| formula | theory | transverse optical phonon frequency at the Γ point [1/cm] | lab value |
|---|---|---|---|
| zinc blende aluminum arsenide | optB88-vdW | 348 | zone-centre TO phonon = 361 cm⁻¹ |